Calculated properties

In0.75Ga0.25As0.5P0.5/In0.75Al0.25As on InP(001)
functional: HSE06+SOC
electron barrier from the first layer into the second: 0.0593 eV
hole barrier from the first layer into the second: -0.141 eV
calculated first layer's gap: 0.960 eV
calculated second layer's gap: 0.878 eV

Zn0.4375Cd0.25Mg0.3125S/ZnS0.1875Se0.8125 on ZnSe(001)
functional: HSE06+SOC
electron barrier from the first layer into the second: 0.0363 eV
hole barrier from the first layer into the second: -0.785 eV
calculated first layer's gap: 3.15 eV
calculated second layer's gap: 2.40 eV

Ge/SiGe (Ge fraction 0.34375) interface on Ge(001)
functional: HSE06+SOC
electron barrier from the first layer into the second: -0.480 eV
hole barrier from the first layer into the second: 0.354 eV
calculated first layer's gap: 0.716 eV
calculated second layer's gap: 0.589 eV

GaAs/In0.5Al0.25Ga0.25As0.25P0.75 on GaAs(001)
functional: HSE06+SOC
electron barrier from the first layer into the second: 0.190 eV
hole barrier from the first layer into the second: 0.407 eV
calculated first layer's gap: 1.30 eV
calculated second layer's gap: 1.90 eV

In0.25Al0.1875Ga0.5625As/Al0.5Ga0.5As0.75Sb0.25 on GaAs(001)
functional: HSE06+SOC
electron barrier from the first layer into the second: 0.335 eV
hole barrier from the first layer into the second: -0.156 eV
calculated first layer's gap: 1.26 eV
calculated second layer's gap: 1.44 eV

InAs0.6875P0.3125/GaAs0.0625P0.1875Sb0.75 on InP(001)
functional: HSE06+SOC
electron barrier from the first layer into the second: 0.700 eV
hole barrier from the first layer into the second: -0.567 eV
calculated first layer's gap: 0.631 eV
calculated second layer's gap: 0.764 eV

Cd$_{0.9375}$Mg$_{0.0625}$Se$_{0.5625}$Te$_{0.4375}$/Hg$_{0.5}$Cd$_{0.5}$Se$_{0.625}$Te$_{0.375}$ interface on CdS$_{0.4375}$Te$_{0.5625}$(001)
functional: HSE06+SOC
electron barrier from the first layer into the second: -0.673 eV
hole barrier from the first layer into the second: -0.217 eV
calculated first layer's gap: 1.25 eV
calculated second layer's gap: 0.360 eV

β-Al$_{0.25}$In$_{0.5}$Ga$_{1.25}$O$_3$/β-Al$_{1.25}$In$_{0.5}$Ga$_{0.25}$O$_3$ interface on β-Ga$_2$O$_3$(010)
functional: a dielectric-dependent hybrid+SOC
electron barrier from the first layer into the second: 0.718 eV
calculated first layer's gap: 4.58 eV
calculated second layer's gap: 5.59 eV

AlAs/AlAsP (P fraction 0.6875) interface on GaAs(001)
functional: HSE06+SOC
electron barrier from the first layer into the second: -0.313 eV
hole barrier from the first layer into the second: 0.223 eV
calculated first layer's gap: 1.97 eV
calculated second layer's gap: 1.88 eV

Si0.46875Ge0.46875Sn0.0625/Si0.15625Ge0.84375 on Ge(001)
functional: HSE06+SOC
electron barrier from the first layer into the second: 0.236 eV
hole barrier from the first layer into the second: -0.169 eV
calculated first layer's gap: 0.776 eV
calculated second layer's gap: 0.844 eV

AlAs/AlP interface on GaAs$_{0.5}$P$_{0.5}$(110)
functional: HSE06+SOC
electron barrier from the first layer into the second: -0.140 eV
hole barrier from the first layer into the second: 0.612 eV
calculated first layer's gap: 1.70 eV
calculated second layer's gap: 2.17 eV

ZnS$_{0.6875}$Se$_{0.0625}$Te$_{0.25}$/Zn$_{0.5}$Mg$_{0.5}$S$_{0.5}$Se$_{0.5}$ interface on Zn$_{0.875}$Cd$_{0.125}$Se(001)
functional: HSE06+SOC
electron barrier from the first layer into the second: 0.0782 eV
hole barrier from the first layer into the second: 0.905 eV
calculated first layer's gap: 2.20 eV
calculated second layer's gap: 3.19 eV